Computed values

Within harmonic transition-state theory on optB88-vdW//rev-vdW-DF2, the reaction Rh(CH2CHCH2)2(CH2CCH2)* → Rh(CH2CHCH2)2* + CH2CCH2* on Si-terminated MnP-type RhSi(011) (axes b < a < c) (remark: the same calculation in rev-vdW-DF2 missed its lab check on barriers) is found to have a log10 of the forward rate constant in s⁻¹ at 200 °C of 4.1, a log10 of the forward rate constant in s⁻¹ at 300 °C of 5.5, a log10 of the forward rate constant in s⁻¹ at 400 °C of 6.6 and a log10 of the reverse rate constant in s⁻¹ at 300 °C, per site at unit coverages of 1.1.